DFT results

r²SCAN run on orthorhombic Rb3ZrF7 in #42 finished: crystallographic density D_x = 3.81 g/cm^3, energy relative to competing phases = 15 meV per atom, cohesive energy per atom = 4.80 eV/atom
GGA-PBE run on chalcopyrite CdSiAs2 finished: crystallographic density D_x = 4.88 g/cm^3, energy relative to competing phases = -26 meV per atom, cohesive energy per atom = 2.94 eV/atom; vs experiment: density 5.12 g/cm³ (chalcopyrite, 298 K, X-ray)
r²SCAN+rVV10 run on triclinic Na2Bi2Sc3F17 in #2, spin-unpolarized finished: crystallographic density D_x = 4.34 g/cm^3, cohesive energy per atom = 4.96 eV/atom
GGA-PBE run on cubic YB3C3 in #223 finished: crystallographic density D_x = 4.71 g/cm^3, cohesive energy per atom = 6.71 eV/atom
r²SCAN run on tetragonal Na4GaS3 in #82 finished: crystallographic density D_x = 2.31 g/cm^3, energy relative to competing phases = 138 meV per atom, cohesive energy per atom = 3.07 eV/atom
r²SCAN+U run on trigonal CsVMoCl6 in #156 finished: crystallographic density D_x = 2.79 g/cm^3
r²SCAN+rVV10 run on rhombohedral Hf2AsTe2 in #166 finished: crystallographic density D_x = 8.85 g/cm^3, energy relative to competing phases = -7 meV per atom, cohesive energy per atom = 5.35 eV/atom, DOS at E_F = 0.29 per eV per atom
r²SCAN run on orthorhombic VSiB in #63 finished: crystallographic density D_x = 5.00 g/cm^3, energy relative to competing phases = 24 meV per atom, cohesive energy per atom = 5.78 eV/atom, DOS at E_F = 0.20 per eV per atom
GGA-PBE run on cubic Gd3Ni3Bi4 in #220 finished: crystallographic density D_x = 10.55 g/cm^3, energy relative to competing phases = 33 meV per atom, cohesive energy per atom = 4.12 eV/atom, DOS at E_F = 0.84 per eV per atom
GGA-PBE run on monoclinic CuMn2B3O12 in #5 finished: crystallographic density D_x = 2.45 g/cm^3, energy relative to competing phases = 15 meV per atom, cohesive energy per atom = 5.36 eV/atom
r²SCAN run on cubic GdPd6Ag in #225 finished: crystallographic density D_x = 11.42 g/cm^3, energy relative to competing phases = 25 meV per atom, cohesive energy per atom = 4.36 eV/atom, DOS at E_F = 0.70 per eV per atom
r²SCAN+D4 run on monoclinic Y3BiS6 in #11 finished: crystallographic density D_x = 4.12 g/cm^3, energy relative to competing phases = 63 meV per atom